When Mg2Ru2As in P4/mbm is calculated with r2SCAN meta-GGA, the ⟨V_Bader⟩(Mg) is 6.1 Å3, the ⟨V_Bader⟩(Ru) is 25.0 Å3 and the ⟨V_Bader⟩(As) is 20.6 Å3.